DFT results

According to HSE06, ordered In0.6Ga0.4As0.8Sb0.2 in R3m ((0001) in-plane biaxial strain of +2%, no out-of-plane cell relaxation) has a calculated energy gap of 0.00 eV.

According to r²SCAN, Zn4AgAu3 in R-3m (pressurized to 5 GPa) has a calculated energy gap of 0.00 eV.

According to HSEsol, AgAuYIn in F-43m has a calculated energy gap of 0.00 eV.

According to HSE06, AuLu3O6 in P-1 has a calculated energy gap of 3.64 eV.

At the DD-RSH-CAM level, Ag2Ba2SeTeF2 in P4mm shows a calculated energy gap of 2.84 eV.

At the HSE06 level, Pb3ZnMg2Se3Te3 in P31m shows a calculated energy gap of 1.50 eV.

At the DD-r2SCANH level, BiTaNa2O6 in R3 ((10-10) in-plane biaxial strain of +1.6%) shows a calculated energy gap of 3.00 eV.

According to HSEsol, GeSe in R-3m (+1.2% shear strain between [1-100] and [11-20]) (remark: doubtful: the gap is so narrow that the bands may be crossed or inverted) has a calculated energy gap of 0.12 eV. When unstrained GeSe (orthorhombic) is measured, the band gap is 1.2 eV (approximate value).

At the HSE06 level, CsMg4Sb3 in P4/mmm (at 2 GPa) shows a calculated energy gap of 1.29 eV.

At the CAM-B3LYP level, Cd2HgZn3O6 in P3m1 shows a calculated energy gap of 3.33 eV.

At the mBJ level, pyrite-type GeN2 (pressurized to 20 GPa) shows a calculated energy gap of 4.54 eV.

At the rVV10 level, Hf2TiSe3S3 in P1 (at 4.5 GPa) shows a calculated energy gap of 0.00 eV.

At the HISS level, CuGeSbTe in R3m shows a calculated energy gap of 0.00 eV.

At the HSE06 level, ordered Mg0.5Zn0.25Cd0.25Te in Pm ((001) in-plane biaxial strain of -2.4%) shows a calculated energy gap of 2.42 eV.

At the HSE06 level, Nb4Ni4SiGe3 in I4mm (-0.75% uniaxial strain along [110]) shows a calculated energy gap of 0.00 eV.

At the HSE06 level, CuFr5O2Po in P4/mmm shows a calculated energy gap of 1.30 eV.

At the DSH level, Hf3SiO8 in I-42m shows a calculated energy gap of 7.55 eV.

According to HSE03+SOC, AlLa2Si2 in Immm has a calculated energy gap of 0.00 eV.

According to HSE12s, PtPd in C2/m has a calculated energy gap of 0.00 eV.

At the AM05 level, GaW2C in P6_3/mmc (pressurized to 6 GPa) shows a calculated energy gap of 0.00 eV.

According to HSE06, PdMo2V3 in P4/mmm has a calculated energy gap of 0.00 eV.

At the rev-vdW-DF2 level, InSb3P2As2 in Cm (fixed InGa3P2As2 cell) shows a calculated energy gap of 0.00 eV.

At the HSE06 level, PtMgP in P-6m2 shows a calculated energy gap of 0.00 eV.

At the HLE17 level, Zn2CaO3 in Immm shows a calculated energy gap of 2.65 eV.